Computed values

clean (0001) surface of ruthenium, surface Ru atom (bonded to 9 Ru, and to O of the adsorbate; 0.1 Å above the adsorbate-free surface's top heavy atom) beside the adsorbed product of the step MoOCl4 → MoOCl3* + Cl*, coverage 0.99 × 10¹⁴ cm⁻²
functional: r2SCAN+rVV10
remark: the product may have lower forms
smallest bond length d(Ru–Ru): 2.60 Å
Ru-Ru bond length (max): 2.84 Å
distance from surface Ru to the bonded O atom of the adsorbate: 2.06 Å